Simulation summary

LAK predicts that Al2 Ga1 N4 Sc1 in Pm has a hole mass (harmonic mean over directions) of 2.804 m_e.

r²SCAN+D3(BJ) predicts that As1 Sb3 Se8 in Cm has a hole mass (harmonic mean over directions) of 0.263 m_e and an energy of mixing from AsSe2 and SbSe2 in the C2/m structure of 6.877 meV/atom.